crystal & symmetry & case & functional & remark & phonon frequency (below which 50% of the heat is carried) [THz] & phonon mean free path (below which 50% of the heat is carried) [nm] \\
\hline
corundum-type gallium sesquioxide & - & Sn_Ga, charge +1, no free-carrier scattering, 1e20 defects/cm³, 300 K, relaxation-time approximation & r²SCAN + T-matrix and Boltzmann transport & this method missed its lab check on dopants that give free carriers; the defect's scattering is probably a little low & 2.6 & 68 \\
4H-carborundum & No. 186 & Mo_C, 4H polytype, hexagonal (h) C site, charge +2, Mo relaxed off the site, like an interstitial beside a vacancy, no free-carrier scattering, 1e20 defects/cm³, 300 K, relaxation-time approximation & r²SCAN + T-matrix and Boltzmann transport & this method missed its lab check on dopants that give free carriers; the defect's scattering is probably a little low & 2.1 & 2100 \\